formula & space group & method & theoretical minimum direct band gap [eV] & theoretical E$_{g}$ (with SOC) [eV] \\
\hline
orthorhombic In1 Li1 Na4 O4 & Pmmn, orthorhombic & DFT-HSE06 & 3.42 & 3.41 \\